- MoGeSi(110) slab (I4mm, no. 107), film thickness 9.2 Å: DFT (r2SCAN) calculated band gap 0.00 eV